Calculated properties

Crystal, Functional, Distance to the nearest Os atom (at its lowest site) [Å], Height above the clean surface's outermost atom (at its lowest site) [Å], Bader charge (at its lowest site) [e], Magnitude of its Hirshfeld spin moment (at its lowest site) [μB], Energy in the hcp hollow less that in the fcc hollow [eV]
Pd/Os(0001) (single adatom), r2SCAN+rVV10, 2.58, 2.01, -0.11, 0.00, -0.110